Si3Ge (P-4m2) with a substitutional Se concentration of 7.5×10²⁰/cm³ (2.08% of Si lattice sites), ordered-alloy crystal, periodically repeated neutral dopant, C2v site next to 2 Si and 2 Ge, fixed undoped r2SCAN cell, no spin–orbit coupling; HSE06 on r2SCAN geometries (remark: not checked against measurements; another form is close in energy, and other methods may prefer it; a negative gap means that bands overlap; its carriers are neither clearly free nor bound); calculated lowest unoccupied minus highest occupied band energy in the doped supercell over the k-point set -0.244 eV
P63mc 4H-SiC with 6.25% Ti occupancy of the C sublattice (3.0×10²¹ cm⁻³), r2SCAN cell dimensions of the dopant-free crystal, periodic neutral dopants, k site 4-fold coordinated by Si, local point group m, spin-orbit effects excluded; TASK on r2SCAN geometries (remark: not checked against measurements; the structure may be peculiar to so small a cell); calculated lowest unoccupied minus highest occupied band energy in the doped supercell over the k-point set 0.247 eV
orthorhombic Pmc2₁ MgZnO2 with Nb at 2.6×10²¹ cm⁻³ on 12.5% of Zn sites, ordered (non-random) alloy, ordered array of neutral dopants, undoped-host r2SCAN cell, site point group Cs, SOC off; HSE06 on r2SCAN geometries (remark: not checked against measurements; the host is distorted throughout the cell; another form is close in energy, and other methods may prefer it); calculated lowest unoccupied minus highest occupied band energy in the doped supercell over the k-point set 1.760 eV